Computed values

r2SCAN-D4//PBE0-D3(BJ) predicts that the gas-phase reaction Mo(NMe2)4 → Mo(NMe2)3 + NMe2 (remark: not checked against measurements) has a bond dissociation enthalpy, ΔH_298 of 268.5 kJ/mol.
ωB97M-V//PBE0-D3(BJ) gives the gas-phase reaction SbEt → Sb + Et a bond dissociation enthalpy, ΔH_298 of 191.4 kJ/mol, a G(products) − G(reactants) at 298 K and 1 bar of 153 kJ/mol, a G(products) − G(reactants) at 500 K and 1 bar of 127 kJ/mol and a G(products) − G(reactants) at 700 K and 1 bar of 101 kJ/mol.
PBE0-D3(BJ) predicts that the gas-phase reaction MgCp(NH2) → MgCp + NH2 (remark: not checked against measurements) has a bond dissociation enthalpy, ΔH_298 of 330.5 kJ/mol and an entropy change of the reaction at 298 K and 1 bar of 118 J/(mol K).
CCSD(T)//PBE0-D3(BJ) predicts that the gas-phase reaction Te(OH)2 → Te(OH) + OH (remark: not checked against measurements) has a bond dissociation enthalpy, ΔH_298 of 283.4 kJ/mol.
r2SCAN-D4//PBE0-D3(BJ) gives the gas-phase reaction ZrF(OH)3 → Zr(OH)3 + F (remark: not checked against measurements) a bond dissociation enthalpy, ΔH_298 of 643.9 kJ/mol.
CCSD(T)//PBE0-D3(BJ) gives the gas-phase reaction TaCl5(CO) → TaCl5 + CO (remark: not checked against measurements) a bond dissociation enthalpy, ΔH_298 of 33.6 kJ/mol.
ωB97M(2)//PBE0-D3(BJ) gives the gas-phase reaction Pd(MeCp)(allyl) → Pd(MeCp) + allyl (remark: not checked against measurements) a bond dissociation enthalpy, ΔH_298 of 327.5 kJ/mol.
r2SCAN-D4//PBE0-D3(BJ) predicts that the gas-phase reaction CrBr → Cr + Br has a bond dissociation enthalpy, ΔH_298 of 318.7 kJ/mol.
PBE0-D3(BJ) predicts that the gas-phase reaction AsH2Me → AsH2 + Me has a bond dissociation enthalpy, ΔH_298 of 260.4 kJ/mol and an entropy change of the reaction at 298 K and 1 bar of 148 J/(mol K).
ωB97M-V//PBE0-D3(BJ) predicts that the gas-phase reaction CdMe2 → CdMe + Me (remark: this method missed its lab check; may be wrong, to judge by measurements) has a bond dissociation enthalpy, ΔH_298 of 270.3 kJ/mol, a G(products) − G(reactants) at 298 K and 1 bar of 225 kJ/mol, a G(products) − G(reactants) at 500 K and 1 bar of 192 kJ/mol and a G(products) − G(reactants) at 700 K and 1 bar of 160 kJ/mol.
ωB97M-V//PBE0-D3(BJ) predicts that the gas-phase reaction Zr(nPr)4 → Zr(nPr)3 + nPr (remark: not checked against measurements) has a bond dissociation enthalpy, ΔH_298 of 298.1 kJ/mol, a G(products) − G(reactants) at 298 K and 1 bar of 240 kJ/mol, a G(products) − G(reactants) at 500 K and 1 bar of 198 kJ/mol and a G(products) − G(reactants) at 700 K and 1 bar of 157 kJ/mol.
ωB97M(2)//PBE0-D3(BJ) gives the gas-phase reaction WF5(NMe2) → WF5 + NMe2 (remark: not checked against measurements) a bond dissociation enthalpy, ΔH_298 of 313.8 kJ/mol.
ωB97M(2)//PBE0-D3(BJ) gives the gas-phase reaction GeH2(SMe2) → GeH2 + Me2S (remark: not checked against measurements) a bond dissociation enthalpy, ΔH_298 of 97.8 kJ/mol.
CCSD(T)//PBE0-D3(BJ) predicts that the gas-phase reaction SbCl3(NCMe) → SbCl3 + MeCN (NCMe: acetonitrile) (remark: not checked against measurements; a ligand is only loosely held) has a bond dissociation enthalpy, ΔH_298 of 28.2 kJ/mol.
CCSD(T)//PBE0-D3(BJ) gives the gas-phase reaction Nb(NtBu)Et3 → Nb(NtBu)Et2 + Et (remark: not checked against measurements) a bond dissociation enthalpy, ΔH_298 of 272.8 kJ/mol.
PBE0-D3(BJ) gives the gas-phase reaction RhI3 → RhI2 + I (remark: not checked against measurements; a ground state's spin is unsure) a bond dissociation enthalpy, ΔH_298 of 161.8 kJ/mol and an entropy change of the reaction at 298 K and 1 bar of 130 J/(mol K).
CCSD(T)//PBE0-D3(BJ) predicts that the gas-phase reaction PbI4 → PbI3 + I has a bond dissociation enthalpy, ΔH_298 of 149.8 kJ/mol.
ωB97M-V//PBE0-D3(BJ) predicts that the gas-phase reaction BMe2(Me-amd) → BMe(Me-amd) + Me (Me-amd: N,N'-dimethylacetamidinato) (remark: not checked against measurements) has a bond dissociation enthalpy, ΔH_298 of 338.7 kJ/mol, a G(products) − G(reactants) at 298 K and 1 bar of 289 kJ/mol, a G(products) − G(reactants) at 500 K and 1 bar of 254 kJ/mol and a G(products) − G(reactants) at 700 K and 1 bar of 219 kJ/mol.
r2SCAN-D4//PBE0-D3(BJ) predicts that the gas-phase reaction Ni(PMe3)4 → Ni(PMe3)3 + PMe3 (remark: this method missed its lab check) has a bond dissociation enthalpy, ΔH_298 of 155.7 kJ/mol.
ωB97M-V//PBE0-D3(BJ) predicts that the gas-phase reaction Ba(acac)2 → Ba(acac) + acac (acac: acetylacetonato) (remark: not checked against measurements) has a bond dissociation enthalpy, ΔH_298 of 480.7 kJ/mol, a G(products) − G(reactants) at 298 K and 1 bar of 424 kJ/mol, a G(products) − G(reactants) at 500 K and 1 bar of 382 kJ/mol and a G(products) − G(reactants) at 700 K and 1 bar of 340 kJ/mol.
ωB97M(2)//PBE0-D3(BJ) predicts that the gas-phase reaction SnMe3(iPr) → SnMe3 + iPr has a bond dissociation enthalpy, ΔH_298 of 267.4 kJ/mol.
r2SCAN-D4//PBE0-D3(BJ) gives the gas-phase reaction Bi(iPr)3 → Bi(iPr)2 + iPr (remark: not checked against measurements) a bond dissociation enthalpy, ΔH_298 of 160.8 kJ/mol.
ωB97M-V//PBE0-D3(BJ) gives the gas-phase reaction Ti(NMe2)3(OEt) → Ti(NMe2)3 + OEt (remark: not checked against measurements; unsure, as CCSD(T) disagrees) a bond dissociation enthalpy, ΔH_298 of 421.6 kJ/mol, a G(products) − G(reactants) at 298 K and 1 bar of 368 kJ/mol, a G(products) − G(reactants) at 500 K and 1 bar of 328 kJ/mol and a G(products) − G(reactants) at 700 K and 1 bar of 289 kJ/mol.
ωB97M(2)//PBE0-D3(BJ) predicts that the gas-phase reaction In(CH2tBu)Cl2 → InCl2 + CH2tBu (remark: not checked against measurements) has a bond dissociation enthalpy, ΔH_298 of 265.6 kJ/mol.
CCSD(T)//PBE0-D3(BJ) predicts that the gas-phase reaction Hf(OMe)4(NHMe2) → Hf(OMe)4 + HNMe2 (remark: not checked against measurements) has a bond dissociation enthalpy, ΔH_298 of 77.3 kJ/mol.
ωB97M(2)//PBE0-D3(BJ) gives the gas-phase reaction Zn(NEtMe)2 → Zn(NEtMe) + NEtMe (remark: not checked against measurements) a bond dissociation enthalpy, ΔH_298 of 306.3 kJ/mol.
ωB97M-V//PBE0-D3(BJ) gives the gas-phase reaction SnCl3(OEt) → SnCl3 + OEt (remark: not checked against measurements) a bond dissociation enthalpy, ΔH_298 of 298.0 kJ/mol, a G(products) − G(reactants) at 298 K and 1 bar of 243 kJ/mol, a G(products) − G(reactants) at 500 K and 1 bar of 203 kJ/mol and a G(products) − G(reactants) at 700 K and 1 bar of 164 kJ/mol.
PBE0-D3(BJ) predicts that the gas-phase reaction Ge(OEt)2 → Ge(OEt) + OEt (remark: not checked against measurements) has a bond dissociation enthalpy, ΔH_298 of 366.7 kJ/mol and an entropy change of the reaction at 298 K and 1 bar of 192 J/(mol K).
PBE0-D3(BJ) predicts that the gas-phase reaction AlH2(NHMe) → AlH2 + NHMe (remark: not checked against measurements) has a bond dissociation enthalpy, ΔH_298 of 404.0 kJ/mol and an entropy change of the reaction at 298 K and 1 bar of 166 J/(mol K).
ωB97M(2)//PBE0-D3(BJ) gives the gas-phase reaction Nb(SiH3)F4 → NbF4 + SiH3 (remark: not checked against measurements) a bond dissociation enthalpy, ΔH_298 of 177.4 kJ/mol.
ωB97M(2)//PBE0-D3(BJ) gives the gas-phase reaction Cu(hfac)(SMe2) → Cu(hfac) + Me2S (hfac: hexafluoroacetylacetonato) (remark: this method missed its lab check) a bond dissociation enthalpy, ΔH_298 of 156.5 kJ/mol.
r2SCAN-D4//PBE0-D3(BJ) predicts that the gas-phase reaction SbHMe2 → SbMe2 + H has a bond dissociation enthalpy, ΔH_298 of 270.6 kJ/mol.